First-principles data

compound	space group	case	functional	remark	result
bixbyite indium(III) oxide	-	Ga_In-F_i complex, defect charge -1, at the In position coordinated by 6 oxygen atoms at 2.18 Å	DFT (r2SCAN)	such values missed their lab check	initial-state O 1s BE shift vs. pristine bulk (one atom, 3.4 Å from defect center) -0.36 eV; initial-state O 1s BE shift vs. pristine bulk (one atom, 3.7 Å from defect center) -0.82 eV; O 1s binding energy shift from the defect-free crystal in the initial-state approximation, for one atom 4.0 Å from the defect centre (lower value of 2 site types at this distance) -0.85 eV; O 1s BE shift vs. defect-free bulk in the initial-state approximation (single atom 4.0 Å from the defect centre, higher-valued of 2 environments at this distance) -0.23 eV; initial-state O 1s BE shift vs. pristine bulk (one atom, 4.5 Å from defect center) -0.41 eV
α-quartz SiO2	P3221	P on O's site	r2SCAN with HSE06 band edges	an unsure finite-size correction; the host's gap may be too narrow; this method missed its lab check	(+3/+2) thermodynamic transition level above the valence band edge 0.96 eV; (+3/+2) thermodynamic transition level below the conduction band edge 6.83 eV
amorphous Si4O5N2	-	reaction Si-O + HF → Si-F + H-O of one molecule with one Si-O bond, at one 1.61 Å bond picked as typical, with the attacked Si bonded to 2 O and 2 N, and the leaving O to 2 Si at an angle of 167° to the bond	r2SCAN+rVV10	this method missed its lab check on reaction energies; a learned potential made the glass	energy of the product minus that of the free molecule plus the empty glass 0.14 eV
GaN in the NaCl (B1) structure with 6.25% germanium on the metal sites and compensating metal vacancies on 2.08% of them	-	fully relaxed Ga44Ge3N48 supercell, one special quasi-random structure	DFT-PBEsol	the same calculation in r2SCAN+rVV10 missed its lab check	energy relative to the wurtzite phase 788.4 meV per formula unit
gas-phase ion-pair formation e⁻ + SeH(NHMe) → Se(NHMe)⁺ + H⁻ + e⁻	-	-	PBE0-D3(BJ)//ωB97X-D3(BJ)	not checked against measurements	0 K thermochemical threshold energy 10.23 eV
surface step Al(CH3)2Cl2* + CoCl* → Al(CH3)Cl2* + Co(CH3)Cl* on the Al/Co-terminated (110) face of CoAl	-	-	harmonic transition-state theory on RPBE//rev-vdW-DF2	further bonds break past the saddle	300 °C reverse rate constant per site at unit coverages, log10(k/s⁻¹) 9.4
dissociation of adsorbed SiH2 into adsorbed SiH and H on Mo/Si-terminated tetragonal MoSi2(110)	-	-	RPBE//rev-vdW-DF2	not checked against measurements	reaction energy with each species adsorbed separately 0.11 eV
cleavage of CH3OH* into CH3* and OH* on δ-Ni2Si(100) terminated by Ni (axis convention b < a < c)	-	-	optB88-vdW//rev-vdW-DF2	the same calculation in rev-vdW-DF2 missed its lab check	activation energy from the adsorbed reactant 1.42 eV; energy of the activated complex relative to the reactant in the gas phase 0.56 eV
Si-O bond breaking by HF(aq) in SiO2 modeled as a Si(OH)3-OSiF3 cluster	-	3 additional explicit waters, etchant concentration 1 mol/L, associative mechanism, alternative to the lowest-energy path located	PBE0-D3(BJ)/SMD//B3LYP-D4	this method missed its lab check	largest free energy barrier at 25 °C measured from the reactants or any preceding minimum 49.5 kJ/mol
a-In-Zn-O (cation ratio In:Zn = 5:1)	-	O atom (bonded to 3 In and 1 Zn; 2.63 Å from the defect) at an O vacancy holding two H (charge 0; as two H on metals; the missing O was bonded to 3 In; nearest metals In at 2.0 Å, In at 2.1 Å, In at 2.3 Å, In at 2.8 Å and In at 3.3 Å)	DFT (r2SCAN)	not checked against measurements; a learned potential made the glass; with the core hole its sign may differ	initial-state O 1s core-level binding energy shift relative to the O average in the defect-free film -0.13 eV; change in the atom's initial-state O 1s binding energy on introducing the defect -0.11 eV
Y,Gd-codoped polar orthorhombic (Pca2_1) Hf0.5Zr0.5O2 with Y on 3.12% and Gd on 3.12% of the cation sites and compensating vacancies on 1.56% of the O sites	-	σ = 0, Hf15Zr15YGdO63 SQS (one configuration), monodomain, direction 1 = longest axis, direction 3 = +P defined from the fluorite structure	DFT-PBEsol	not checked against measurements	d33 piezoelectric coefficient -2.4 pm/V; d31 piezoelectric coefficient -1.6 pm/V; d32 piezoelectric coefficient -2.7 pm/V; d15 piezoelectric coefficient -2.5 pm/V; d24 piezoelectric coefficient 8.4 pm/V; film piezoelectric modulus d33,f under substrate clamping, along c -3.84 pm/V
amorphous Ga2O3	-	O atom (bonded to 3 Ga; 2.89 Å from the defect) at an O vacancy (charge +2; the missing O was bonded to 3 Ga; nearest metals Ga at 2.0 Å, Ga at 2.1 Å, Ga at 2.7 Å, Ga at 3.0 Å and Ga at 3.0 Å)	DFT (r2SCAN)	not checked against measurements; a learned potential made the glass; without the cell's charged background, about 0.2 eV higher per unit of positive charge; with the core hole its sign may differ	initial-state O 1s core-level binding energy shift relative to the O average in the defect-free film 0.09 eV; change in the atom's initial-state O 1s binding energy on introducing the defect 0.41 eV
a-InGaZnO4 (low density, 5.53 g/cc)	-	O atom (bonded to 3 In and 1 Ga; 3.49 Å from the defect) at an O vacancy (charge 0; the missing O was bonded to 3 In and 1 Ga; nearest metals In at 1.5 Å, Ga at 1.8 Å, In at 2.6 Å, In at 2.7 Å and Ga at 3.2 Å)	HSE06 on r2SCAN geometries	such values missed their lab check; a learned potential made the glass; includes a lasting rearrangement of the glass	¹⁷O quadrupole coupling C_Q (eQV_zz/h) -2.53 MHz
clean Ru(0001) surface	-	C atom (in CO; bonded to O, and to Ru of the surface) of the adsorbed product of the step Ni(CO)4 → Ni(CO)3* + CO*, surface coverage 0.99 nm⁻²	PBEsol ΔSCF on r2SCAN+rVV10 geometries	not checked against measurements; the product may have lower forms	carbon 1s binding energy plus the work function of the adsorbate-free surface, relative to the 1s binding energy of carbon bonded to oxygen and nickel in Ni(CO)4 vapor -3.21 eV
clean GaN(000-1)-2×2 with Ga adatoms	-	reaction In(CH3)3(g) → In(CH3)2* + CH3* (dissociative adsorption; In(CH3)2 goes to the N rest atom and CH3 to the Ga adatom) at an adatom and the nearest rest atom (bare Ga and bare N), 1.05 nm² cell	r2SCAN+rVV10	this method missed its lab check on barriers; no saddle was found	barrier height with respect to the start of the path 0.00 eV
diamond cubic silicon	-	C_Si-N_i complex, charge -1, atom: Si with 1 N at 1.63 Å, 1 C at 1.96 Å and 2 Si at 2.41 Å, 1.6 Å from the defect	r2SCAN ΔSCF	such values missed their lab check; one k-point can split like atoms by about 0.3 eV; the frozen core may make Si's shifts 10 to 20% too large	Si 2p core-level shift relative to the perfect crystal -0.01 eV; initial-state contribution to the Si 2p core-level shift relative to the perfect crystal -0.31 eV; final-state contribution to the Si 2p core-level shift relative to the perfect crystal 0.30 eV
beta-silicon nitride	-	point defect Ti_i, charge +2, spin 1, about S6 symmetry, nucleus: N with 3 Si at 1.77 to 1.78 Å and 1 Ti at 2.39 Å, 2.39 Å from the atom with the most spin, mean of 6 alike	hybrid DFT (HSE06)	-	¹⁴N isotropic hyperfine coupling constant -0.68 MHz; nitrogen-14 anisotropic hyperfine parameter (A∥ − a)/2 -0.15 MHz; quadrupolar coupling constant C_Q for nitrogen-14 -1.43 MHz; EFG asymmetry parameter η 0.18; N↑ − N↓ in the atom's Voronoi cell 0.011 electrons; site-projected net spin of s character (PAW sphere) -0.001 electrons
SiF3–OGe(OH)3 in an aqueous environment	-	unreacted, with the bond to be attacked shown as a dash	ωB97M-V/SMD//B3LYP-D4	-	WBI of the Si–O bond to the leaving group 0.82; intrinsic atomic orbital (IAO) charge on the Si center 2.15 e; IAO charge on the leaving O -0.99 e; HOMO eigenvalue -11.850 eV; LUMO energy (may be a diffuse state) 0.317 eV
Al(acac)I2* → Al(acac)I* + I* on the Al/Sc-terminated Al3Sc(111) surface	-	acac: acetylacetonate	optB88-vdW//rev-vdW-DF2	this method puts whole depositions too far uphill	reaction energy with each species adsorbed separately -0.03 eV
O vacancy near the o-Hf0.5Zr0.5O2(100)/a-SiO2 interface	-	0.3 Å into the orthorhombic Hf0.5Zr0.5O2 from interface 1, total charge 0, reaction: the O vacancy + H2 → 2 H on its cations	HISS	one path at one site in one model; the bonds that change differ from those named; not checked against measurements	apparent activation energy relative to the separated neutral site and gas-phase H2 1.45 eV; final-state energy relative to the isolated neutral site and gas-phase H2 -0.39 eV
gaseous VBr3	-	-	ωB97M-V//PBE0-D3(BJ)	the program warned about an electronic state	relative energy of the broken-symmetry singlet (triplet = 0) 39.7 kJ/mol
a free-standing (001) film of 6 cation layers cut from polar orthorhombic (Pca21) HfO2	-	polar axis c, with 1 HCl taken up on each face per 26 Å² cell, faces named by its polarization as cut	one-shot HSE06 on r2SCAN+rVV10 orbitals and geometries	not checked against measurements	ΔE_bulk of the parent phase relative to the m-phase (P21/c) 71.9 meV per cation
rupture of the Si–N linkage upon H2F3⁻ attack on Si(OH)3–N(SiH3)2 (a molecular model of silicon nitride) in aqueous media	-	3 extra explicit H2O, [etchant] = 1 M, associative pathway	ωB97M-V/SMD//B3LYP-D4	this method missed its lab check	ΔE_elec of the product complex vs. separated reactants -92.2 kJ/mol
iridium	Fm-3m	freestanding 0.68-nm-thick (110)-oriented thin film, 5 layers of atoms, upper face decorated with ordered chlorine adatoms (9.5 nm⁻²), J ∥ [001], T = 300 K	PBEsol + non-self-consistent spin-orbit coupling on rescaled r2SCAN geometries	not checked against measurements; functionals differ widely on its moments; the adsorbed atoms are so close that they probably repel and overlap	ballistic conductance normalised to width 8.94 G₀/nm; specific ballistic conductance G_b/A 1.02 ×10¹⁵ S/m²; ballistic conductance per area normalized to the bulk value 0.525; fraction of bulk conductivity at the same constant scattering time 0.220; ballistic conductance normalised by that of the bare film for the same transport direction 0.950